At the r2SCAN+rVV10 level, the reaction O-[C3H9Si]* + GaMe3 → O-GaMe2* + [C3H9Si]Me (GaMe3 = trimethylgallium) at a full inhibitor layer of (dimethylamino)trimethylsilane (bound by SiMe3(NMe2) + H* → SiC3H9* + C2H7N; 2.5 per nm²), less one molecule per cell, on a-HfO2 slab with 6.7 surface OH per nm² (1.19 nm² surface unit cell) (remark: one patch of a glass that a learned potential made) shows a TS bond length of the reacting Si–C pair of 2.21 Å, a TS bond length of the reacting Ga–O pair of 1.94 Å, a TS bond length of the reacting Si–O pair of 1.94 Å and a TS bond length of the reacting Ga–C pair of 2.17 Å.